First-principles data

Q: What does r²SCAN+rVV10 give for the etch step (*O)2SiF2 + HF(g) + HF(g) → (*O)SiF3 + *OH + HF(g) (HF breaking the Si-O back bond, with a second HF as the proton's relay; once the site has reacted with 1 HF) on α-cristobalite SiO2(101) with 4.9 NH2 per nm² (1.63 nm² supercell) (remark: this method missed its lab check on barriers; a higher saddle may lie on the way; the surface is metastable, as it has a lower form)?
A: The barrier height ΔE‡ above the adsorbed pre-reaction complex is 1.29 eV, the transition-state energy relative to the separated reactants is -0.12 eV and the reverse activation barrier with respect to the adsorbed final state is 0.75 eV.